## diamond cubic Si, Os interstitial defect (Os_i), charge -1, spin 1/2, about D2d symmetry, nucleus: Si with 4 Si at 2.35 to 2.38 Å and 1 Os at 2.70 Å, 2.7 Å from the atom with the most spin, mean of 4 alike
PBEsol on HSE06 geometries results
remark: rough, as it's sensitive to the k-mesh; the isotropic part lacks core polarization
isotropic part of the ²⁹Si hyperfine tensor: 6.73 MHz
²⁹Si dipolar hyperfine coupling T (A∥ = a_iso + 2T): 0.54 MHz